DFT-r2SCAN run on SrYAgSe3 (#12), neutral V_Se center (next to 2 Sr and 3 Y), cell size N_atoms = 36 finished: computed widest gap near the Fermi level = 1.159 eV, computed gap between filled and empty levels = 1.159 eV
r2SCAN+rVV10 run on PtGeS2Se (#12), neutral Ge_Se center, cell size N_atoms = 30 finished: computed widest gap near the Fermi level = 1.054 eV, computed gap between filled and empty levels = 1.054 eV
DD-RSH-CAM run on BaUO4 (#57), neutral F_i center, cell size N_atoms = 24 (remark: doubtful) finished: computed widest gap near the Fermi level = 3.963 eV
SCAN+rVV10 run on Fr2LuAgBr6 (#139), I_Br center, 1 in every 18 substituted finished: computed widest gap near the Fermi level = 3.210 eV, computed gap between filled and empty levels = 3.210 eV
HLE17 run on ordered In0.5Ga0.25Al0.25P (#6) finished: computed widest gap near the Fermi level = 1.588 eV, computed gap between filled and empty levels = 1.588 eV; vs measured: In0.5Ga0.25Al0.25P (alloy, F-43m): band gap = 2.25 eV (disordered alloy, at direct-indirect crossover composition)
DFT-PBEsol run on SrZrGeO5 (#15), Ta_Zr center, 1 in every 4 substituted finished: computed widest gap near the Fermi level = 3.515 eV, computed gap between filled and empty levels = 0.000 eV
DFT-HSE06 run on SrHfO3 (#148), neutral V_O center, cell size N_atoms = 30 finished: computed widest gap near the Fermi level = 3.358 eV, computed gap between filled and empty levels = 2.111 eV; vs measured: undoped SrHfO3 (cubic perovskite, Pm-3m): band gap = 6.1 eV
DFT-HSE06 run on anatase TiO2 finished: computed widest gap near the Fermi level = 3.715 eV, computed gap between filled and empty levels = 3.715 eV; vs measured: band gap = 3.26 eV (anatase)
TM run on rhombohedral BaTiO3 (#160) finished: computed widest gap near the Fermi level = 2.724 eV, computed gap between filled and empty levels = 2.724 eV; vs measured: BaTiO3 (P4mm): band gap = 3.3 eV (n-type)
DFT-HSE06 run on In2CrMnO6 (#1) finished: computed widest gap near the Fermi level = 2.358 eV, computed gap between filled and empty levels = 2.358 eV, largest spin moment on one atom = 3.517 μB
LDA+U run on InCrS3, sheet finished: computed widest gap near the Fermi level = 0.877 eV, computed gap between filled and empty levels = 0.877 eV
DFT-HSE06 run on Li4HF3 (#221), neutral V_H center, cell size N_atoms = 32 finished: computed widest gap near the Fermi level = 3.882 eV, computed gap between filled and empty levels = 2.397 eV, net spin moment of the cell = 1 μB, largest spin moment on one atom = 0.016 μB
r2SCAN0 run on Mg2ZnO3 (P-3m1) finished: computed widest gap near the Fermi level = 6.238 eV, computed gap between filled and empty levels = 6.238 eV
DFT-HSE06 run on Ga5N2P2As (#44), S_N center (site 2 of 2), 1 in every 10 substituted finished: computed widest gap near the Fermi level = 1.182 eV, computed gap between filled and empty levels = 0.000 eV
DFT-PBEsol run on As2S5 (#43), Te_S center (next to 2 As), doped with 10% tellurium finished: computed widest gap near the Fermi level = 1.694 eV, computed gap between filled and empty levels = 1.694 eV; vs measured: undoped As2S5 (amorphous): optical gap = 2.2 eV (optical absorption edge)
DFT-HSE06 run on CsNaHgS2 (#67) finished: computed widest gap near the Fermi level = 3.436 eV, computed gap between filled and empty levels = 3.436 eV